r²SCANh predicts that Al16BeMg7Ge8N32 [I-42m] has a computed band gap with spin-orbit coupling of 4.75 eV, a density of 3.94 g/cm³ and an energy above competing phases of 45 meV/atom. HSEsol predicts that Al8In8Ag16Se31S [P1] has a computed band gap with spin-orbit coupling of 1.48 eV, a density of 5.45 g/cm³ and an energy above competing phases of 3 meV/atom. r²SCANh predicts that SnTi15Sr8Ba8O48 [I4mm] has a computed band gap with spin-orbit coupling of 3.16 eV, a density of 5.70 g/cm³ and an energy above competing phases of 6 meV/atom. r²SCANh predicts that Al32SnGe15S16 [P-4] has a computed band gap with spin-orbit coupling of 1.79 eV, a density of 3.05 g/cm³ and an energy above competing phases of 51 meV/atom. HSE06 predicts that KAg7Ta4Nb4O24 [I4mm] has a computed band gap with spin-orbit coupling of 2.87 eV, a density of 7.56 g/cm³ and an energy above competing phases of 39 meV/atom. r²SCANh gives LiCu8Al27As18Se18 [P-4m2] a computed band gap with spin-orbit coupling of 1.99 eV, a density of 4.16 g/cm³ and an energy above competing phases of 12 meV/atom. HSE06 gives Nb15TaSr24O64 [R3m] a computed band gap with spin-orbit coupling of 5.82 eV. HSE06 predicts that Ba3P2 [I-42d] has a computed band gap with spin-orbit coupling of 0.65 eV. HSE06 predicts that Zn56HgMg7O64 [Cm] has a computed band gap with spin-orbit coupling of 2.63 eV. HSE06 gives Be8Si7CAs4P12 [P1] a computed band gap with spin-orbit coupling of 1.61 eV, a density of 2.99 g/cm³ and an energy above competing phases of 87 meV/atom. HSEsol predicts that Ag40GeSi7O32 [Cm] has a computed band gap with spin-orbit coupling of 1.64 eV, a density of 7.63 g/cm³ and an energy above competing phases of 14 meV/atom. r²SCANh predicts that In31SbO48 [R3] has a computed band gap with spin-orbit coupling of 1.05 eV, a density of 7.28 g/cm³ and an energy above competing phases of 36 meV/atom.